Computed values

crystal & space group & system & theory & result & measured \\
\hline
Sb2Se3 & P-3m1 & - & DFT-HSE06 & calculated E$_{gap}$ 0.4 eV & Sb2Se3 (Pnma): band gap = 1.2 eV (300 K) \\
(114)-oriented BeSi$_{3}$As$_{2}$ surface & I-4m2 & - & DFT-r2SCAN & surface energy per unit area 1.2 J/m² & - \\
Ti$_{4}$LiO$_{5}$ & I4/m & - & DFT-r2SCAN & maximum local magnetic moment 0.42 Bohr magnetons; μ_0M_s 0.00 T; absolute spin polarisation at the Fermi level 0.00 %; E(lowest non-FM order) − E(FM) -7 meV per magnetic atom & - \\
HgS & Pnma & temperature: 600, bands: hse06, doping: 19 & Boltzmann transport with scattering in proportion to the density of states (r2SCAN's bands fitted to HSE06's, with spin-orbit coupling) & thermopower at n = 10¹⁹ cm⁻³ and T = 600 K with a scattering rate proportional to the density of states -400 μV/K; S (p = 10¹⁹ cm⁻³, T = 600 K, 1/τ ∝ DOS) 490 μV/K & - \\
SnCd$_{5}$Li$_{6}$Sb$_{4}$ & I-4 & - & r2SCAN+rVV10 & volume per atom 23 Å³ per atom & - \\
Hf$_{5}$Sc$_{2}$O$_{13}$ & R3 & - & DFT-HSE06 & calculated min. direct gap 5.95 eV & - \\
BiTlPt$_{2}$Ra$_{6}$ & Pmc2$_{1}$ & - & r2SCAN+rVV10 & G 10 GPa; Young's modulus 27 GPa & - \\
Sc$_{3}$CuO$_{5}$ & Pbam & - & r2SCAN+U & G 51 GPa; Young's modulus 137 GPa & - \\
rhombohedral TiBaO$_{3}$ & R3m & - & r2SCAN with the gap of HSE06, with independent particles & largest principal static electronic refractive index n(0) 2.23; E$_{0}$ (Wemple-DiDomenico model) 7.6 eV & - \\
IrMoO4 & Cmmm & - & r2SCAN+U & magnetic moment 0.2 Bohr magnetons per atom & - \\
(11-20)-oriented AlSiCN surface & P3m1 & - & r2SCAN+rVV10 & surface energy per unit area 2.9 J/m² & - \\
In$_{2}$NbTi$_{2}$Ca & P4/mmm & - & DFT-PBEsol & magnetic moment 0.0 Bohr magnetons per atom & - \\